Simulation summary

AlN(0001)-2x2 (clean, with Al adatoms), reaction B(C2H5)3(g) → B(C2H5)2* + C2H5* (dissociative adsorption; B(C2H5)2 goes to the Al adatom and C2H5 to the Al rest atom) at an adatom and the nearest rest atom (bare Al and bare Al), slab area 1.00 nm² per cell by r2SCAN+rVV10 -> B-Al distance at the transition state (a bond that the reaction forms) 2.18 Å, C-Al distance at the transition state (a bond that the reaction forms) 2.09 Å, B-C distance at the transition state (a bond that the reaction breaks) 2.06 Å, lower bound on the transition state's imaginary frequency 458 cm-1